When MnPtO4 (P21/c) is calculated with r2SCAN+U, the modulus of rigidity (G) is 119 GPa, the Young's modulus E is 304 GPa, the Poisson ratio is 0.28, the volumetric mass density is 8.70 g/cc, the bulk modulus is 228 GPa and the universal anisotropy index A^U is 1.4. We ran DFT-r2SCAN on Nb2Si2O12S (Cc) and found that its modulus of rigidity (G) is 38.0 GPa, its Young's modulus E is 97.5 GPa, its Poisson ratio is 0.28, its volumetric mass density is 3.09 g/cc, its bulk modulus is 55.6 GPa and its universal anisotropy index A^U is 2.3.